Simulation summary

TiNb2Mo3 (P4/mmm), (110) surface, 6.7 Å film by DFT (PBEsol) (remark: doubtful) -> near-Fermi-level density of states (DOS, window half-width ≈ 0.2 eV) 1.102 states/eV per atom
hexagonal Ti4SiC2S (P-6m2), (11-20)-oriented surface, t_film = 7.7 Å by r2SCAN meta-GGA -> near-Fermi-level density of states (DOS, window half-width ≈ 0.2 eV) 0.511 states/eV per atom
orthorhombic Ca3LaGe2 (Pmc2_1), (110)-oriented surface, t_film = 12.7 Å by DFT (PBEsol) -> near-Fermi-level density of states (DOS, window half-width ≈ 0.2 eV) 0.587 states/eV per atom
hexagonal YCuIn (P-62m), (10-10)-oriented surface, t_film = 6.4 Å by DFT-LDA -> near-Fermi-level density of states (DOS, window half-width ≈ 0.2 eV) 1.054 states/eV per atom
hexagonal Ti4SnC2Se (P-6m2) by r2SCAN+rVV10 -> near-Fermi-level density of states (DOS, window half-width ≈ 0.2 eV) 0.426 states/eV per atom
orthorhombic Pd3Au2Al (Cmmm), (010)-oriented surface, t_film = 6.2 Å by DFT-LDA -> near-Fermi-level density of states (DOS, window half-width ≈ 0.2 eV) 0.323 states/eV per atom
Y3PS2 (P-3m1), (11-20) surface, 3.9 Å film by DFT (PBEsol) -> near-Fermi-level density of states (DOS, window half-width ≈ 0.2 eV) 0.718 states/eV per atom
tetragonal ScRh4 (I4/m), (110)-oriented surface, t_film = 4.3 Å by SCAN+rVV10 -> near-Fermi-level density of states (DOS, window half-width ≈ 0.2 eV) 1.355 states/eV per atom
orthorhombic ZrCoGe (Pnma), (010)-oriented surface, t_film = 3.9 Å by WC -> near-Fermi-level density of states (DOS, window half-width ≈ 0.2 eV) 1.085 states/eV per atom
hexagonal Y3CuAl3Si2 (P-62m), (10-10)-oriented surface, t_film = 17.8 Å by MS-B86bl -> near-Fermi-level density of states (DOS, window half-width ≈ 0.2 eV) 0.409 states/eV per atom
HfAlC2 (P4/mmm) by DFT (PBEsol) -> near-Fermi-level density of states (DOS, window half-width ≈ 0.2 eV) 0.601 states/eV per atom, mean Fermi speed 4.382 10⁵ m/s, G_H 113.0 GPa, Young's modulus E in the Hill approximation 286.9 GPa, single-crystal elastic constant C11 384.5 GPa, single-crystal elastic constant C12 144.8 GPa
trigonal BaMgZn2Ga2 (P-3m1), (11-20)-oriented surface, t_film = 8.8 Å by MS-PBEl -> near-Fermi-level density of states (DOS, window half-width ≈ 0.2 eV) 0.513 states/eV per atom
MnAl (Pm-3m), (110) surface, 6.2 Å film by r2SCAN+rVV10 -> near-Fermi-level density of states (DOS, window half-width ≈ 0.2 eV) 0.584 states/eV per atom, degree of spin polarisation around E_F -50.48 %, maximum local spin moment 3.835 μ_B
ScPt3Al2 (P63/mmc), (10-10) surface, 11.1 Å film by r2SCAN meta-GGA -> near-Fermi-level density of states (DOS, window half-width ≈ 0.2 eV) 0.509 states/eV per atom
tetragonal La2Rh2Au (P4/mbm) by r2SCAN meta-GGA -> near-Fermi-level density of states (DOS, window half-width ≈ 0.2 eV) 0.584 states/eV per atom
tetragonal Y2AuSi2 (P4/mbm) by HSE06 hybrid DFT -> near-Fermi-level density of states (DOS, window half-width ≈ 0.2 eV) 0.375 states/eV per atom